Calculated properties

According to DFT (PBEsol), the Al1 Ru2 Ta1 (110) surface (space group #123) (6.5 Å film) has a calculated band gap of 0.00 eV.
According to r2SCAN meta-GGA, Bi1 Cu2 S4 Sb1 (space group #31) has a calculated band gap of 0.91 eV.
According to DFT (PBE), S3 Se2 Zn5 (space group #160) has a calculated band gap of 1.35 eV.
At the DFT (PBE) level, a sheet of PbSnS2 shows a calculated band gap of 1.19 eV.
According to HSE06 hybrid DFT, the (11-20) surface of ScAlN2 (space group P3m1) (10.0 Å film) has a calculated band gap of 3.19 eV.
According to DFT-LDA, a (10-10)-oriented film of iron monoselenide (about 10 Å thick, with Te for the outermost Se) has a calculated band gap of 0.00 eV.
According to HSE06@PBE, the (11-20) surface of MgCdSSe (space group P3m1) (16.7 Å film) has a calculated band gap of 2.97 eV.
According to DFT-LDA, ScInO3 (space group R3c) has a calculated band gap of 2.82 eV.
According to PBEsol+D3, Bi2Se2S (space group P2/m) has a calculated band gap of 0.25 eV.
According to DFT-LDA, the L12 PtNi3 (111) surface (8.3 Å film) has a calculated band gap of 0.00 eV.
According to PBE+U, hafnium germanate (space group #13) has a calculated band gap of 3.35 eV.
According to rSCAN, iridium(IV) selenide (space group #12) has a calculated band gap of 0.00 eV. In the lab, IrSe2 (Pnma) shows an optical gap of 1.0 eV (300 K, direct, approximate).
At the DFT (PBEsol) level, a 2D form of Cl2 Hf1 N2 Sn1 shows a calculated band gap of 1.47 eV.
According to HSE06 hybrid DFT, the CuPt-ordered In2PAs (11-20) surface (space group #160) (4.2 Å film) has a calculated band gap of 2.29 eV.
At the HSE06 hybrid DFT level, dithallium oxide (space group #166) shows a calculated band gap of 1.01 eV.
According to DFT (PBEsol), Al1 As4 Ga7 Sb4 (space group #156) has a calculated band gap of 0.00 eV.